DFT results

compound, system, functional, remark, result
amorphous Ta2O5 surface bearing 4.7 OH groups per nm², "reaction O-H* + Ru(C6H6)(chd) → O-Ru(C6H6)(chd·H)* (Ru(C6H6)(chd) = (benzene)(1,3-cyclohexadiene)ruthenium), 1.27 nm² supercell, gas pressure 10 Pa", transition-state theory on ωB97M-V//r2SCAN+rVV10, "r2SCAN+rVV10 missed its lab check on sticking probabilities; a lower path may exist; one patch of a glass that a learned potential made; the path runs on past a lower product; the product can fall back, so it assumes a further step that takes 1 s; the slab has a lower form", "log10 of the net rate per site in s⁻¹, ignoring competing reactions (150 °C) -6.5; log10 of the net rate per site in s⁻¹, ignoring competing reactions (250 °C) -7.4; log10 of the net rate per site in s⁻¹, ignoring competing reactions (350 °C) -8.6; log10 of the net rate per site in s⁻¹, ignoring competing reactions (450 °C) -9.4"
amorphous Al2O3 surface bearing 7.2 OH groups per nm², "reaction Mo(cht)(CO)3 → Mo(cht)(CO)2* + CO (Mo(cht)(CO)3 = tricarbonyl(cycloheptatriene)molybdenum) at a full inhibitor layer of bis(dimethylamino)dimethylsilane (bound by SiMe2(NMe2)2 + H* → SiC4H12N* + C2H7N; 1.8 per nm²), less one molecule per cell,, 1.11 nm² supercell, gas pressure 10 Pa", transition-state theory on optB88-vdW//r2SCAN+rVV10, not checked against measurements; one patch of a glass that a learned potential made; the slab has a lower form; with estimated vibrations, "log10 of the net rate per site in s⁻¹, ignoring competing reactions (150 °C) -5.4; log10 of the net rate per site in s⁻¹, ignoring competing reactions (250 °C) -4.7; log10 of the net rate per site in s⁻¹, ignoring competing reactions (350 °C) -4.3"
amorphous HfO2 surface bearing 6.7 OH groups per nm², "reaction O-H* + Hf(NMe2)4 → O-Hf(NMe2)3* + HNMe2 (Hf(NMe2)4 = tetrakis(dimethylamido)hafnium) at a full inhibitor layer of methanethiol (bound by MeSH + OH* → CH3S* + H2O; 3.3 per nm²), less one molecule per cell,, 1.19 nm² supercell, gas pressure 10 Pa", transition-state theory on HSE06-D3(BJ)//r2SCAN+rVV10, not checked against measurements; one patch of a glass that a learned potential made; with estimated vibrations, "log10 of the net rate per site in s⁻¹, ignoring competing reactions (150 °C) 4.1; log10 of the net rate per site in s⁻¹, ignoring competing reactions (250 °C) 4.1; log10 of the net rate per site in s⁻¹, ignoring competing reactions (350 °C) 4.0"
amorphous Si3N4 with 4.3 NH2 and 4.3 NH per nm², "reaction N-H* + HfCpCl3 → N-Hf(C5H5)Cl2* + HCl (HfCpCl3 = trichloro(cyclopentadienyl)hafnium) at a full inhibitor layer of acetic acid (bound by AcOH + NH2* → C2H3O2* + NH3; 4.3 per nm²), 1.16 nm² cell, gas at 10 Pa", transition-state theory on HSE06-D3(BJ)//r2SCAN+rVV10, not checked against measurements; its edge-sharing tetrahedra may be unusually reactive; one patch of a glass that a learned potential made; the slab has a lower form; with estimated vibrations, "log10 of the net rate per site in s⁻¹, ignoring competing reactions (150 °C) -13.4; log10 of the net rate per site in s⁻¹, ignoring competing reactions (250 °C) -11.5; log10 of the net rate per site in s⁻¹, ignoring competing reactions (350 °C) -10.3"
amorphous SiO2 surface bearing 4.1 OH groups per nm², "reaction O-H* + AlMe2(OiPr) → O-AlMe(OiPr)* + CH4 (AlMe2(OiPr) = isopropoxodimethylaluminium) at a full inhibitor layer of (dimethylamino)trimethylsilane (bound by SiMe3(NMe2) + H* → SiC3H9* + C2H7N; 2.8 per nm²), less one molecule per cell,, 1.45 nm² supercell, gas pressure 10 Pa", transition-state theory on r2SCAN+rVV10, not checked against measurements; an unconfirmed saddle; one patch of a glass that a learned potential made; the separated products may be too high; the slab has a lower form; with estimated vibrations, "log10 of the net rate per site in s⁻¹, ignoring competing reactions (150 °C) 2.8; log10 of the net rate per site in s⁻¹, ignoring competing reactions (250 °C) 1.7; log10 of the net rate per site in s⁻¹, ignoring competing reactions (350 °C) 1.0"
bare Cu(111), "reaction RuCp2 → C10H9Ru* + H* (by C-H scission; RuCp2 = bis(cyclopentadienyl)ruthenium) at a full inhibitor layer of butylphosphonic acid (bound by BuPO3H2 → PC4H10O3* + ½ H2; 5.4 per nm²), less one molecule per cell,, 1.48 nm² cell, gas at 10 Pa", transition-state theory on r2SCAN+rVV10, "not checked against measurements; a higher saddle may lie on the way; an unconfirmed saddle; assumes that the H is carried off; the inhibitors move aside, over an unknown barrier; the reference layer relaxed to a lower form; with estimated vibrations", "log10 of the net rate per site in s⁻¹, ignoring competing reactions (150 °C) -34.3; log10 of the net rate per site in s⁻¹, ignoring competing reactions (250 °C) -27.7; log10 of the net rate per site in s⁻¹, ignoring competing reactions (350 °C) -23.2"
bare W(110), "reaction CF3C2H4SH → C3H4F3S* + H* (by S-H scission), 1.13 nm² cell, gas at 10 Pa", transition-state theory on optB88-vdW//r2SCAN+rVV10, r2SCAN+rVV10 missed its lab check on sticking probabilities; an upper limit; no saddle was found, "log10 of the net rate per site in s⁻¹, ignoring competing reactions (150 °C) 4.4; log10 of the net rate per site in s⁻¹, ignoring competing reactions (250 °C) 4.3; log10 of the net rate per site in s⁻¹, ignoring competing reactions (350 °C) 4.3; log10 of the net rate per site in s⁻¹, ignoring competing reactions (450 °C) 4.2"
bare Ru(0001), "reaction RuO4 → RuO3* + O* at a full inhibitor layer of hexanethiol (bound by HexSH → C6H13S* + ½ H2; 5.7 per nm²), 1.57 nm² cell, gas at 10 Pa", transition-state theory on optB88-vdW//r2SCAN+rVV10, "not checked against measurements; each molecule is taken to wait as the bound ion; from a constrained structure, not a true saddle; other bonds change too; the adsorbed precursor is ionized, so this holds only at about one per cell; the inhibitors move aside, over an unknown barrier; the top may be a constrained point on the way into the layer; with estimated vibrations", "log10 of the net rate per site in s⁻¹, ignoring competing reactions (150 °C) -3.4; log10 of the net rate per site in s⁻¹, ignoring competing reactions (250 °C) -1.9; log10 of the net rate per site in s⁻¹, ignoring competing reactions (350 °C) -1.4"
amorphous TiO2 with 4.1 OH per nm², "reaction Ru(tmm)(CO)3 → Ru(tmm)(CO)2* + CO (Ru(tmm)(CO)3 = tricarbonyl(trimethylenemethane)ruthenium) at a full inhibitor layer of pyridine (bound by pyridine + H* → C5H6N*; 1.4 per nm²), less one molecule per cell,, 1.46 nm² cell, gas at 10 Pa", transition-state theory on ωB97M-V//r2SCAN+rVV10, not checked against measurements; an unconfirmed saddle; one patch of a glass that a learned potential made; with estimated vibrations, "log10 of the net rate per site in s⁻¹, ignoring competing reactions (150 °C) -12.9; log10 of the net rate per site in s⁻¹, ignoring competing reactions (250 °C) -10.6; log10 of the net rate per site in s⁻¹, ignoring competing reactions (350 °C) -9.0"
clean molybdenum (110) surface, "reaction SiH2(NEt2)2 → SiH(NEt2)2* + H* (SiH2(NEt2)2 = bis(diethylamino)silane) at a full inhibitor layer of butanethiol (bound by BuSH → C4H9S* + ½ H2; 5.9 per nm²), less one molecule per cell,, 1.54 nm² supercell, gas pressure 10 Pa", transition-state theory on optB88-vdW//r2SCAN+rVV10, "not checked against measurements; from a constrained structure, not a true saddle; the final products' energy is unknown; with estimated vibrations", "log10 of the net rate per site in s⁻¹, ignoring competing reactions (150 °C) -55.2; log10 of the net rate per site in s⁻¹, ignoring competing reactions (250 °C) -45.3; log10 of the net rate per site in s⁻¹, ignoring competing reactions (350 °C) -38.5"
"Si(100)-(2×1), with one Cl on each dimer atom", "reaction Cl* + SiMe3(NMe2) → NMe2* + SiMe3Cl (SiMe3(NMe2) = (dimethylamino)trimethylsilane), 1.18 nm² cell, gas at 10 Pa", transition-state theory on optB88-vdW//r2SCAN+rVV10, r2SCAN+rVV10 missed its lab check on sticking probabilities; a higher saddle may lie on the way, "log10 of the net rate per site in s⁻¹, ignoring competing reactions (150 °C) -20.3; log10 of the net rate per site in s⁻¹, ignoring competing reactions (250 °C) -17.2; log10 of the net rate per site in s⁻¹, ignoring competing reactions (350 °C) -15.1; log10 of the net rate per site in s⁻¹, ignoring competing reactions (450 °C) -13.5"